crystal; space group; functional; remark; result
Li4NiCr3O8; C2/m, #12; r²SCAN; the magnetic order is undecided; "largest atomic moment 2.36 μB; magnetisation 0.34 T; size of the spin polarisation at Fermi level 100 %; lead of parallel spins over the best other order -30 meV per magnetic atom"
Ti4VN5; I4/mmm, #139; r²SCAN; -; "largest atomic moment 1.44 μB; magnetisation 0.00 T; size of the spin polarisation at Fermi level 0.0 %; lead of parallel spins over the best other order -117 meV per magnetic atom"
double perovskite bismuth iron chromium oxide; -; r²SCAN; -; "largest atomic moment 3.81 μB; magnetisation 0.19 T; lead of parallel spins over the best other order -58 meV per magnetic atom"
rutile-type iron dioxide; -; r²SCAN; -; largest atomic moment 2.93 μB
LaMn2C2; I4/mmm, #139; r²SCAN; -; "largest atomic moment 1.71 μB; magnetisation 0.57 T; size of the spin polarisation at Fermi level 39 %; lead of parallel spins over the best other order 25.8 meV per magnetic atom"
defect pyrochlore RbNiCrF6; Imma, #74; GGA-PBE; -; "largest atomic moment 2.33 μB; magnetisation 0.08 T; lead of parallel spins over the best other order -23 meV per magnetic atom"
U5Si2P2; Cmce, #64; r²SCAN; -; "largest atomic moment 2.46 μB; magnetisation 0.88 T; size of the spin polarisation at Fermi level 36 %; lead of parallel spins over the best other order 28 meV per magnetic atom"
KMnO2; Pmmn; HSE; -; "largest atomic moment 3.29 μB; magnetisation 0.00 T; lead of parallel spins over the best other order -55 meV per magnetic atom"